Pd2TeSeI4 (Pm)
functional: r²SCAN+D3(BJ)
density: 6.497 g cm⁻³
average nearest-neighbor distance: 2.734 Å
mean bond length at the Te site for 3-fold coordination: 2.659 Å
mean bond length at the Se site for 3-fold coordination: 2.567 Å

Ba5Se3STe (Imm2)
functional: HSE06
density: 4.844 g cm⁻³
average nearest-neighbor distance: 3.279 Å
lattice parameter a: 4.703 Å
lattice constant b: 6.696 Å
cell length c: 23.59 Å
mean bond length at the Se site for 6-fold coordination: 3.328 Å

Zr4I8BrCl3 (Cm)
functional: HSE06+D3
density: 4.238 g cm⁻³
average nearest-neighbor distance: 2.727 Å
lattice parameter a: 14.68 Å
lattice constant b: 12.93 Å
cell length c: 7.529 Å
lattice angle β of the conventional cell: 120.8 deg

Ge1 Mo1 Zr1 (#62)
functional: r²SCAN
density: 8.234 g cm⁻³
average nearest-neighbor distance: 2.645 Å
lattice parameter a: 7.035 Å
lattice constant b: 3.570 Å
cell length c: 8.344 Å
mean bond length at the Ge site for 9-fold coordination: 2.734 Å

Cu1 In1 S3 Sn1 (#40)
functional: r²SCAN
density: 5.208 g cm⁻³
average nearest-neighbor distance: 2.399 Å
lattice parameter a: 10.41 Å
lattice constant b: 12.27 Å
cell length c: 3.925 Å
mean bond length at the In site for 6-fold coordination: 2.679 Å

Mo1 N2 Na4 O1 S1 (#1)
functional: HSE06
density: 2.755 g cm⁻³
average nearest-neighbor distance: 2.111 Å
lattice parameter a: 6.159 Å
lattice constant b: 6.368 Å
cell length c: 9.464 Å
mean O NN distance: 1.868 Å

Ca1 La4 Mg1 S1 Se5 (#6)
functional: r²SCAN
density: 5.487 g cm⁻³
average nearest-neighbor distance: 2.893 Å
lattice parameter a: 7.254 Å
lattice constant b: 4.184 Å
cell length c: 10.44 Å
lattice angle β of the conventional cell: 90.21 deg

ZrTi7Se8 (Cm)
functional: r²SCAN
density: 6.110 g cm⁻³
average nearest-neighbor distance: 2.561 Å
lattice parameter a: 12.56 Å
lattice constant b: 6.981 Å
cell length c: 9.060 Å
lattice angle β of the conventional cell: 133.6 deg

Be1 Cd1 Sn4 Te8 Zn2 (#2)
functional: PBEsol
density: 6.819 g cm⁻³
average nearest-neighbor distance: 2.873 Å
lattice parameter a: 7.349 Å
lattice constant b: 8.401 Å
cell length c: 8.429 Å
mean bond length at the Cd site for 6-fold coordination: 2.971 Å

Y4AlGa3O12 (P-1)
functional: HSE06
density: 6.045 g cm⁻³
average nearest-neighbor distance: 2.004 Å
lattice parameter a: 5.229 Å
lattice constant b: 5.488 Å
cell length c: 7.501 Å
mean bond length at the Ga site for 6-fold coordination: 1.987 Å

In5CP4 (I4/m)
functional: PBEsol
density: 6.231 g cm⁻³
average nearest-neighbor distance: 2.523 Å
lattice parameter a: 8.420 Å
cell length c: 5.338 Å
mean bond length at the P site for 6-fold coordination: 2.724 Å

Co2 Mg3 Rh2 Ti1 (#115)
functional: r²SCAN
density: 6.651 g cm⁻³
average nearest-neighbor distance: 2.604 Å
mean bond length at the Rh site for 14-fold coordination: 2.796 Å
mean bond length at the Co site for 14-fold coordination: 2.796 Å